Simulation summary

PBE gives ordered Ta0.5Nb0.5Ru [P4/mmm] a N(E) within ~0.2 eV of EF of 0.881 states/eV per atom, a mean carrier speed at the Fermi energy of 3.970 10⁵ m/s, a Hill shear modulus of 83.68 GPa, a VRH Young's modulus of 224.4 GPa, a stiffness matrix element C11 of 395.9 GPa and a stiffness matrix element C12 of 141.7 GPa. PBE gives the (11-20) AuGaPAs surface [R3m] (7.8 Å thick film) an IP of 4.7 eV. PBEsol predicts that the neutral point defect Al_Ga (site 1 of 3) in ordered Ga0.75Al0.25As [P3m1] (supercell size: 32 atoms) has a calculated largest energy gap near the Fermi level of 0.674 eV and a calculated energy gap between occupied and unoccupied states of 0.674 eV. As measured, Ga0.75Al0.25As (alloy, F-43m) has a band gap of 1.81 eV (film, 300 K, direct, reflectivity). PBE predicts that a neutral N interstitial in ZrNbC2 [R-3m] (28-atom cell, from the pure elements) has a formation enthalpy of 3.0 eV.